Crystal  Case  Theory  PAW-sphere p spin population of the atom [electrons]
baddeleyite-type hafnia  (In(Hf)–Ta(Hf)) defect complex, charge +1, spin 1/2, about C1 symmetry, nucleus: O with 3 Hf at 2.03 to 2.16 Å, 2.74 Å from the atom with the most spin  HSE06  0.054